DFT results

- MoOI3Cl [Cm]: rev-vdW-DF2 density 5.164 g/cm3, mean distance to the closest neighbouring atom 2.378 Å, lattice parameter a 13.36 Å, cell length b 3.768 Å, c 9.174 Å, conventional unit cell angle β 132.6 degrees
- Zn2SnSe2S2 [No. 3]: hybrid DFT (HSE06) density 4.623 g/cm3, mean distance to the closest neighbouring atom 2.403 Å, lattice parameter a 5.442 Å, cell length b 5.564 Å, c 5.596 Å, conventional unit cell angle β 91.39 degrees
- CoSiGe [No. 216]: DFT (r2SCAN) density 6.566 g/cm3, mean distance to the closest neighbouring atom 2.358 Å, average distance from Si to its 4 nearest neighbors 2.358 Å, average distance from Ge to its 4 nearest neighbors 2.358 Å
- InSb2AlAs4 [I-4]: DFT (r2SCAN) density 4.787 g/cm3, mean distance to the closest neighbouring atom 2.577 Å, lattice parameter a 6.246 Å, c 12.18 Å, average distance from Sb to its 4 nearest neighbors 2.819 Å
- Zn3CuSn3SiP8 [No. 5]: DFT (r2SCAN) density 4.361 g/cm3, mean distance to the closest neighbouring atom 2.341 Å, lattice parameter a 7.865 Å, cell length b 11.03 Å, c 7.827 Å, conventional unit cell angle β 90.07 degrees
- ordered Ta0.5Nb0.5Zn [No. 99]: DFT (r2SCAN) density 10.10 g/cm3, mean distance to the closest neighbouring atom 2.758 Å, average distance from Ta to its 10 nearest neighbors 2.809 Å, average distance from Nb to its 10 nearest neighbors 2.811 Å
- SrCaAu3Ag [No. 5]: DFT (r2SCAN) density 9.454 g/cm3, mean distance to the closest neighbouring atom 2.887 Å, lattice parameter a 9.535 Å, cell length b 7.515 Å, c 9.300 Å, conventional unit cell angle β 119.4 degrees
- K4LiCuAsSb [No. 8]: DFT (PBEsol) density 2.869 g/cm3, mean distance to the closest neighbouring atom 2.906 Å, lattice parameter a 8.013 Å, cell length b 10.22 Å, c 5.993 Å, conventional unit cell angle β 92.42 degrees
- ordered MnSi1.5Ge0.5 [No. 38]: DFT (PBEsol) density 6.167 g/cm3, mean distance to the closest neighbouring atom 2.432 Å, lattice parameter a 4.394 Å, cell length b 4.398 Å, c 7.433 Å, average distance from Si to its 10 nearest neighbors 2.516 Å
- SrY3Pd4 [No. 8]: DFT (r2SCAN) density 6.917 g/cm3, mean distance to the closest neighbouring atom 2.907 Å, lattice parameter a 7.735 Å, cell length b 8.974 Å, c 5.733 Å, conventional unit cell angle β 109.8 degrees
- Ti6TeSe [Pm-3]: DFT (r2SCAN) density 6.182 g/cm3, mean distance to the closest neighbouring atom 2.609 Å, lattice parameter a 5.100 Å, average distance from Te to its 12 nearest neighbors 2.856 Å, average distance from Se to its 12 nearest neighbors 2.846 Å
- ScInCrWO8 [No. 156]: hybrid DFT (HSE06) density 4.042 g/cm3, mean distance to the closest neighbouring atom 1.822 Å, lattice parameter a 5.712 Å, c 7.614 Å, average distance from Cr to its 4 nearest neighbors 1.636 Å